crystal & case & functional & remark & result \\
\hline
amorphous mixed oxide of indium, gallium and zinc in the atomic proportions 1:4:1 & Ga atom (bonded to 5 O; 3.19 Å from the defect) at an O vacancy holding one H (charge -1; as H on metal; the missing O was bonded to 1 In, 1 Ga and 1 Zn; nearest metals Zn at 2.2 Å, Ga at 2.2 Å, In at 2.5 Å, Ga at 2.8 Å and Zn at 3.1 Å) & r2SCAN & such values missed their lab check; a learned potential made the glass; it may ionize in a larger cell; metals trap two of the electrons, and in HSE06 such forms are almost never as stable as charge +1 & C_Q(⁷¹Ga) 23.3 MHz; asymmetry parameter of the nuclear quadrupole interaction 0.40 \\
amorphous GaZnO_x (Ga/Zn = 2/1) & Ga atom (bonded to 4 O; 3.99 Å from the defect) at an O vacancy holding one H (charge +1; as H on metal; the missing O was bonded to 2 Ga and 1 Zn; nearest metals Ga at 1.7 Å, Zn at 3.0 Å, Ga at 3.0 Å, Ga at 3.2 Å and Ga at 3.5 Å) & LAK on r²SCAN geometries & such values missed their lab check; a learned potential made the glass; includes a lasting rearrangement of the glass & C_Q(⁷¹Ga) 11.5 MHz \\
amorphous GaZnO_x (Ga/Zn = 5/1) & Ga atom (bonded to 4 O; 3.93 Å from the defect) at two interstitial H from a split H2 (charge 0; as one H on metal and a hydroxyl; the metals nearest to either H are Ga at 1.6 Å, Ga at 2.4 Å, Ga at 2.5 Å, Zn at 2.8 Å and Ga at 3.0 Å) & HSE06 on r²SCAN geometries & such values missed their lab check; a learned potential made the glass & C_Q(⁷¹Ga) 22.4 MHz \\
amorphous InGaO_x (In/Ga = 1/5) & Ga atom (bonded to 5 O; 2.41 Å from the defect) at an O vacancy with two H 4.0 and 5.8 Å away (charge +2; as one H on metal and a hydroxyl; the missing O was bonded to 3 Ga; the metals nearest to the vacant site are Ga at 2.1 Å, Ga at 2.2 Å, Ga at 2.6 Å, Ga at 2.8 Å and Ga at 3.0 Å) & r2SCAN & such values missed their lab check; a learned potential made the glass; includes a lasting rearrangement of the glass & C_Q(⁷¹Ga) -16.1 MHz; asymmetry parameter of the nuclear quadrupole interaction 0.66 \\